First-principles data

1. TiCoSb (titanium cobalt antimonide) (R3m, No. 160), neutral cobalt antisite on the antimony site, biaxial ε_∥ = -2%, (111) plane in the ordered lattice's basis, cell size 24 atoms, μ_i at pure-element values: r2SCAN meta-GGA (remark: doubtful: it includes the strain energy of another functional's geometry) E_f 3.76 eV
2. Ge₁₁Si (P3m1, No. 156), neutral vacancy on the germanium sublattice (site 6 of 11), Si-rich case, periodic cell with 48 atoms: r2SCAN meta-GGA (remark: doubtful: it includes the strain energy of another functional's geometry) E_f 3.50 eV
3. W₂MoS₆, neutral vacancy on the tungsten sublattice (site 1 of 2) in a sheet, 27-atom host supercell, chemical potentials taken from the elemental phases: DFT (PBE) E_f 6.76 eV
4. TaWC2 (Pmm2), neutral Ta vacancy, 32-atom cell, from the pure elements: MACE-MPA-0 (machine-learned potential) E_f 4.62 eV
5. Al₅GaAs₂Sb₄ (C2, No. 5), neutral arsenic antisite on the aluminum site (site 2 of 5), 36-atom host supercell, chemical potentials taken from the elemental phases: MACE-MPA-0 (machine-learned potential) E_f 1.16 eV
6. SnGeO2 (P4/nmm), neutral Sn-on-Ge antisite, 32-atom cell, from the pure elements: r2SCAN meta-GGA (remark: doubtful: it includes the strain energy of another functional's geometry) E_f -0.69 eV
7. BaSc4Si3 (P4/mmm), neutral Sc vacancy, 32-atom cell, from the pure elements: r2SCAN meta-GGA E_f 1.96 eV
8. TiWBSe (P6̄m2, No. 187), neutral vacancy on the tungsten sublattice, 32-atom host supercell, chemical potentials taken from the elemental phases: PET-OMAD-S (machine-learned potential) E_f 1.41 eV
9. CuPt-type In₀.₅Al₀.₅P, neutral hydrogen interstitial defect, 28-atom host supercell, chemical potentials taken from the elemental phases: PET-OMat-S (machine-learned potential) E_f 1.14 eV
10. AlSb (aluminum antimonide) (Cmc2₁, No. 36), neutral antimony antisite on the aluminum site, (112̄0) biaxial strain ε = +1.2%, 32-atom cell, Al-rich limit: PET-OMat-S (machine-learned potential) E_f 1.68 eV
11. spinel hafnium(IV) nitride, neutral vacancy on the nitrogen sublattice, N-rich case, periodic cell with 28 atoms: r2SCAN+rVV10 (remark: doubtful: it includes the strain energy of another functional's geometry) E_f 4.56 eV
12. HfTiVN₃ (P3m1, No. 156), neutral vacancy on the vanadium sublattice, 24-atom host supercell, chemical potentials taken from the elemental phases: r2SCAN meta-GGA (remark: doubtful: it includes the strain energy of another functional's geometry) E_f 1.30 eV